According to G₀W₀@r2SCAN (with r2SCAN's spin-orbit coupling added), PbICl [P4/nmm] has a calculated least direct gap by G0W0 with spin-orbit coupling of 3.32 eV and a calculated excess of the least direct gap over the band gap by G0W0 with spin-orbit coupling of 0.00 eV.

According to G₀W₀@r2SCAN (with r2SCAN's spin-orbit coupling added), Sr2YSbO6 [R-3] has a calculated least direct gap by G0W0 with spin-orbit coupling of 6.62 eV and a calculated excess of the least direct gap over the band gap by G0W0 with spin-orbit coupling of 0.15 eV.

At the G₀W₀@r2SCAN (with r2SCAN's spin-orbit coupling added) level, Bi1 Li1 S2 [Fd-3m, no. 227] shows a calculated least direct gap by G0W0 with spin-orbit coupling of 2.23 eV and a calculated excess of the least direct gap over the band gap by G0W0 with spin-orbit coupling of 0.33 eV.

According to G₀W₀@r2SCAN (with r2SCAN's spin-orbit coupling added), Bi1 Br1 S1 [C2/m, no. 12] has a calculated least direct gap by G0W0 with spin-orbit coupling of 2.33 eV and a calculated excess of the least direct gap over the band gap by G0W0 with spin-orbit coupling of 0.35 eV.

At the G₀W₀@r2SCAN (with r2SCAN's spin-orbit coupling added) level, Ra2Ba2P2O [I4/mmm] shows a calculated least direct gap by G0W0 with spin-orbit coupling of 1.47 eV and a calculated excess of the least direct gap over the band gap by G0W0 with spin-orbit coupling of 0.00 eV.

According to G₀W₀@r2SCAN (with r2SCAN's spin-orbit coupling added), F3 K1 Sn1 [R3c, no. 161] has a calculated least direct gap by G0W0 with spin-orbit coupling of 7.24 eV and a calculated excess of the least direct gap over the band gap by G0W0 with spin-orbit coupling of 0.21 eV.

At the G₀W₀@r2SCAN (with r2SCAN's spin-orbit coupling added) level, F6 Sb1 Tl1 [R-3, no. 148] shows a calculated least direct gap by G0W0 with spin-orbit coupling of 7.99 eV and a calculated excess of the least direct gap over the band gap by G0W0 with spin-orbit coupling of 0.21 eV.

According to G₀W₀@r2SCAN (with r2SCAN's spin-orbit coupling added), AgReO4 [I41/a] has a calculated least direct gap by G0W0 with spin-orbit coupling of 4.18 eV and a calculated excess of the least direct gap over the band gap by G0W0 with spin-orbit coupling of 0.12 eV.

According to G₀W₀@r2SCAN (with r2SCAN's spin-orbit coupling added), Cd1 Hg1 O2 [R-3m, no. 166] has a calculated least direct gap by G0W0 with spin-orbit coupling of 2.06 eV and a calculated excess of the least direct gap over the band gap by G0W0 with spin-orbit coupling of 0.00 eV.

At the G₀W₀@r2SCAN (with r2SCAN's spin-orbit coupling added) level, CaZn2AsP [P2/m] shows a calculated least direct gap by G0W0 with spin-orbit coupling of 1.59 eV and a calculated excess of the least direct gap over the band gap by G0W0 with spin-orbit coupling of 0.07 eV.

According to G₀W₀@r2SCAN (with r2SCAN's spin-orbit coupling added), F6 Rb1 Sb1 [R-3, no. 148] has a calculated least direct gap by G0W0 with spin-orbit coupling of 10.56 eV and a calculated excess of the least direct gap over the band gap by G0W0 with spin-orbit coupling of 0.03 eV.

At the G₀W₀@r2SCAN (with r2SCAN's spin-orbit coupling added) level, Tl4BaV2O8 [I41/a] shows a calculated least direct gap by G0W0 with spin-orbit coupling of 4.08 eV and a calculated excess of the least direct gap over the band gap by G0W0 with spin-orbit coupling of 0.00 eV.